Calculated properties

Calculations on one impact of a neutral 50 eV Ar atom on β-Si3N4 (0001) surface with NH2 and NH coverages of 6.0 and 6.0 nm⁻², loaded with 2.7 nm⁻² HCl (incident along the normal, on a line that passes 1.67 Å from Cl 1.9 Å above the top and 1.51 Å from H 0.5 Å above the top, slab at 0 K) with PBEsol on r2SCAN geometries (remark: not checked against measurements; a longer run might end differently; one trajectory, not a mean) yield a lasting ΔE: relaxed slab with Ar and whatever it lost, at rest, minus pristine slab and free Ar of 11.20 eV.
Calculations on the tungsten–fluorine complex (W_{In}–F_{i}) in monoclinic GaInO4Zn (P2/m) (Ga and Zn ordered in rows, charge +1, spin 1/2, on the In site with 6 O at a mean 2.19 Å, about Cs symmetry, nucleus: F with 2 In at 2.19 Å, 3 O at 2.21 to 2.46 Å and 1 Ga at 2.33 Å, part of the defect, 3.52 Å from the atom with the most spin) with r2SCAN on HSE06 geometries (remark: sensitive to the k-mesh) yield a Voronoi atomic spin population ρ of -0.002 electrons.
With r²SCAN, we obtain for (Mg, Hf)-codoped wurtzite AlN (12.5% and 12.5% of cation sites, respectively) with the dopants ordered into continuous columns parallel to c (stress-free Al36Mg6Hf6N48 supercell, lowest-barrier unconstrained polarization reversal pathway found in 48 f.u.) (remark: not checked against measurements) a switching barrier Eb of 72.1 meV per formula unit.
With r²SCAN, we obtain for the chlorine–magnesium complex (Cl_{C}–Mg_{Si}) in 4H-CSi (P63mc) (4H polytype, +1 charge state, at the C site with 4 Si neighbors at 1.89 Å and the Si site with 4 C neighbors at 1.89–1.90 Å) (remark: such values missed their lab check) an initial-state C 1s core-level binding-energy shift relative to the perfect crystal, averaged over 3 atoms 2.5 Å from the defect center of -0.88 eV, an initial-state Si 2p core-level binding-energy shift relative to the perfect crystal, averaged over 2 atoms 2.8 Å from the defect center of 1.36 eV, a Si 2p binding energy shift relative to defect-free bulk in the initial-state approximation (single atom 2.9 Å from the defect centre) of 1.42 eV, a C 1s binding energy shift relative to defect-free bulk in the initial-state approximation (single atom 3.3 Å from the defect centre) of 0.66 eV, an initial-state Si 2p core-level binding-energy shift relative to the perfect crystal, averaged over 2 atoms 3.6 Å from the defect center of -0.02 eV and a Si 2p binding energy shift relative to defect-free bulk in the initial-state approximation (single atom 3.7 Å from the defect centre) of -0.01 eV.
Calculations on CH3OH(a) → CH3(a) + OH(a) on Ru(0001) precovered with 9.8 × 10¹⁴ CO/cm² (1.02 nm² of surface per periodic cell) with harmonic transition-state theory on rev-vdW-DF2 (remark: this method missed its lab check on clean surfaces' barriers; the barrier may be too high, as the path starts above the reactants' lowest state) yield a log10 of the forward rate constant in s⁻¹ at 200 °C of -7.1, a log10 of the forward rate constant in s⁻¹ at 300 °C of -3.3, a log10 of the forward rate constant in s⁻¹ at 400 °C of -0.7, a log10 of the reverse reaction rate per site in s⁻¹ at unit coverages and 300 °C of -7.2 and a log10 of the reactive sticking probability at 300 °C, assuming no blocking by the layer of -12.0.
With r2SCAN molecular dynamics, we obtain for the recoil ejection of F from the surface of (001)-oriented fluorinated monoclinic HfO2 with 7.6 bridging F per nm², then modified by 5.7 exchanges per nm² of O for 2 F (F atom 2.37 Å below the topmost atom, with 3 F-Hf bonds to the surface, 16.62 eV recoil along the outward surface normal, 1.06 nm² cell, 0 K, single trajectory) a restoring force on F at 44.93 fs of 1.05 eV/Å, a restoring force on F at 55.16 fs of 0.67 eV/Å and a restoring force on F at 67.64 fs of 0.34 eV/Å.
With r2SCAN on HSE06 geometries, we obtain for the lanthanum–hydrogen complex (La_{Zr}–H_{i}) in zircon (O4SiZr) (charge +2, spin 1, about C1 symmetry, nucleus: O with 1 Si at 1.66 Å and 2 Zr at 2.23 to 2.31 Å, 7.93 Å from the atom with the most spin) (remark: the defect's images may have set the spin's place; in a test radical the isotropic part was over 25% off the all-electron value) an isotropic ¹⁷O HFCC of -36.8 MHz and an anisotropic ¹⁷O hyperfine coupling constant b (A∥ = a + 2b) of -31.7 MHz.
With r²SCAN, we obtain for an O atom (bonded to 2 Ga and 1 Zn; 3.30 Å from the defect) at interstitial H (charge +1; as a hydroxyl; nearest metals Zn at 2.4 Å, Ga at 2.5 Å, Zn at 2.6 Å, Ga at 2.6 Å and Zn at 2.8 Å) in non-crystalline Ga-Zn oxide of metal composition Ga:Zn = 1:5 (remark: not checked against measurements; a learned potential made the glass; without the cell's charged background, about 0.2 eV higher per unit of positive charge; with the core hole its sign may differ) an initial-state contribution to the O 1s binding energy shift from the average over O atoms in the defect-free film of 0.05 eV and an O 1s BE shift (initial state only, same atom, defective minus pristine) of 0.17 eV.
Calculations on technetium at the titanium position in tetragonal O3SrTi (I4/mcm) (spin magnetic moments of 0 and 1 μB in charge states +3 and +2, respectively) with HISS + one-dimensional multiphonon theory with HSE06 coupling (remark: depends on the cell's size; may include a distortion of the host itself; other routes probably dominate; such values missed their lab check badly, and real capture can be far faster) yield a hole capture cross section by direct multiphonon emission at 300 K for the defect in charge state +2 of 2.3e-17 cm².
Calculations on the reaction O-H* + O-SiH(NMe2)2* → (O)2SiH(NMe2)* + HNMe2 (later ligand exchange; following O-H* + SiH(NMe2)3 → O-SiH(NMe2)2* + HNMe2; the grafted Si is bonded to one O of the surface) on Si(100)-2×1 surface with one OH and one H per dimer and all OH groups aligned on one side of the row (calculated in a cell of 1.18 square nanometers) with HSE06-D3(BJ)//r2SCAN+rVV10 (remark: not checked against measurements; may be largely strain) yield an E(separated products) − E(initial state) of 0.37 eV, a reaction energy to the bound products, pre-desorption of 0.03 eV and an E_des of the gas-phase product of 0.33 eV.
With r2SCAN ΔSCF on r2SCAN+rVV10 geometries, we obtain for a C atom (in C4H10Al; bonded to 2 H, C and Al; one of 2 alike) of reacted AlEt3 (split into C4H10Al (on Ge) and C2H5 (on Ge)) on pristine p(2×2)-reconstructed Ge(100) with buckled dimers (surface coverage 0.78 nm⁻²) (remark: not checked against measurements; other products may be lower) a ΔEB(C 1s) with C bonded to 2 H, C and Al in gas-phase AlEt3 as zero of -0.97 eV, an initial-state C 1s CLS referenced to C bonded to 2 H, C and Al in AlEt3 vapor of 0.85 eV and a final-state relaxation contribution to the C 1s XPS shift relative to C bonded to 2 H, C and Al in the gas-phase AlEt3 molecule of -1.82 eV.
With transition-state theory on r2SCAN+rVV10, we obtain for a Nb adatom on Al(111) (remark: this method missed its lab check on barriers; functionals disagree on its spin) a jump rate per path along the easiest diffusion direction at 25 °C of 7.6e+09 s⁻¹, a jump rate per path along the easiest diffusion direction at 100 °C of 2.4e+10 s⁻¹ and a jump rate per path along the easiest diffusion direction at 250 °C of 9.2e+10 s⁻¹.
Calculations on a silver interstitial defect in tetragonal HfO4Si (I41/amd) with G₀W₀@r2SCAN + r2SCAN relaxation energies (remark: a lower state may be missing; less sure for a partly filled d or f shell; the carriers may be the host's own; an unsure finite-size correction; a charge may not be stable; the host's gap may be too narrow; not converged with the cell's size; not checked against measurements) yield a (+3/+2) thermodynamic transition level above the valence band edge of 0.47 eV.
With r2SCAN+rVV10, we obtain for diamond(100)-(2×1), with one H on each dimer atom, after adsorbing 1.0 O per nm² (simulation cell with a 1.01 nm² cross-section parallel to the surface) (remark: a rebuilt layer, which a real surface needn't reach) a mean Bader charge per added oxygen atom bonded to 2 C of -1.11 e and a d(O-C), mean for added O bonded to 2 C of 1.421 angstrom.
With PBEsol on HSE06 geometries, we obtain for S on N's site next to Si on Al's site in wurtzite AlN (P63mc) (charge +1, spin 1/2, about Cs symmetry, nucleus: S with 3 Al at 2.23 to 2.27 Å and 1 Si at 2.30 Å, part of the defect, 2.3 Å from the atom with the most spin) (remark: the isotropic part lacks core polarization) an isotropic component of the sulfur-33 hyperfine interaction of 1.14 MHz and a dipolar part T of the ³³S hyperfine tensor (A∥ = A_iso + 2T) of 0.39 MHz.
With r2SCAN+rVV10, we obtain for the etch step (*GeH)(*Si)2SiH + Cl2(g) → (*Si)2SiHCl + *GeHCl (Cl2 breaking the Si-Ge dimer bond) on Si0.5Ge0.5(100)-(2×1), with one H on each dimer atom (at the Si that starts bonded to H at 1.49, Si at 2.35, Si at 2.36 and Ge at 2.46 Å, whose 2.46 Å bond breaks, 1.22 nm² cell) (remark: one random arrangement of the alloy) a change in outward dipole moment per cell from the initial surface to the transition state of -0.57 e Å, a Hirshfeld (stockholder) charge of the reacting germanium atom in the activated complex of 0.10 e and a Hirshfeld (stockholder) charge of the reacting silicon atom in the activated complex of 0.10 e.